r2SCAN ΔSCF on r2SCAN+rVV10 geometries run on hydroxylated (0001) surface of wurtzite ZnO with 5.6 bridging OH groups per nm², surface O atom (bonded to H and 2 Zn; accepting an H bond from O; 0.2 Å above the adsorbate-free surface's top heavy atom) beside the adsorbed product of the step O-H* + InMe2(dmp) → O-InMe(dmp)* + CH4 (dmp = 3-dimethylaminopropyl), at a coverage of 0.92/nm² (remark: its lab check passed, but had no case like this; the slab has an unscreened polarization field; the product may have lower forms) finished: final-state (screening) contribution to the O 1s binding energy shift from the substrate line = 0.95 eV